First-principles data

the lanthanum platinum germanide LaPt3Ge2 (P63/mmc, hexagonal) was studied in r²SCAN, where its reflectance (450 nm) equals 43 %, its reflectance (550 nm) equals 49 %, its reflectance (633 nm) equals 53 % and its reflectance (650 nm) equals 54 %.

Within HSE, Ra2InO3Br (P4/nmm, tetragonal) is found to have a calculated band gap of 2.9 eV.

The 99Ru Mössbauer resonance in intermetallic Sc2RuAg2 (I4/mmm, tetragonal) was studied in r²SCAN, where its isomer shift against Ru metal (Ru) equals -0.10 mm/s, its quadrupole coupling (Ru) equals 0.13 mm/s, its field gradient Vzz (Ru) equals 1.65 ×10²¹ V/m² and its field gradient's asymmetry (Ru) equals 0.00.

Within r2SCAN+rVV10, the zinc tin antimonide ZnSn4Sb5 (R3m, rhombohedral) is found to have an electrons per atom (filled shells, Sb 5s) of 1.7, a band centre from the Fermi level (filled shells, Sb 5s) of -9.54 eV, an electrons per atom (filled shells, Sb 5p) of 3.5 and a band centre from the Fermi level (filled shells, Sb 5p) of -2.98 eV.

Within r2SCAN+rVV10, the francium calcium iodide Fr3Ca2I7 (I4/mmm, tetragonal) is found to have a mean Bader basin volume (Fr) of 47.8 Å³, a mean Bader basin volume (Ca) of 14.1 Å³ and a mean Bader basin volume (I) of 55.5 Å³.

Within r²SCAN, Fe4BiAs12 (Im-3) is found to have a net moment of 0.0 μB per atom.

BaGeSe3 (C2/m, monoclinic) was studied in r2SCAN+rVV10, where its electron density of states mass equals 0.76 m_e, its effective density of conduction states at 300 K equals 1.7e+19 per cm³, its distance to the next conduction band equals 0.18 eV, its hole mass equals 0.85 m_e, its hole density of states mass equals 1.8 m_e and its effective density of valence states at 300 K equals 6.3e+19 per cm³.

Cs2PaI2Cl4 (I4/mmm, tetragonal) was studied in r2SCAN+rVV10, where its electrons per atom (filled shells, Cs 5p) equals 6.0, its band centre from the valence band top (filled shells, Cs 5p) equals -9.01 eV, its electrons per atom (filled shells, Pa 6d) equals 2.3, its electrons per atom (filled shells, Pa 5f) equals 1.9, its band centre from the valence band top (filled shells, Pa 5f) equals -1.44 eV and its electrons per atom (filled shells, I 5p) equals 5.3.